DFT results

| Compound | Symmetry | Functional | Calculated direct band gap [eV] |
|---|---|---|---|
| rhombohedral GaSiTe | R-3m, No. 166 | hybrid DFT (HSE06) | 1.71 |